Calculated properties

ScZnAl (space group P63mc)
functional: r2SCAN
net magnetic moment: 0.0 μB per atom

Tl2PbOF2 (space group P4/nmm)
functional: r2SCAN+rVV10
net magnetic moment: 0.0 μB per atom